Computed values

We ran HSE06 on Mo at the Ga position (Mo_Ga) in corundum-type Ga2O3 (charge +3) and found that its d(Mo–O) for the 3 closest O atoms is 1.79 Å, its force constant k of the Mo–O stretch (3 nearest O atoms) is 22.6 eV/Å², its molybdenum–oxygen separation for the 4th to 6th closest neighbouring oxygen atoms is 2.05 Å and its Mo–O stretching force constant for the 4th to 6th nearest O atoms is 3.2 eV/Å².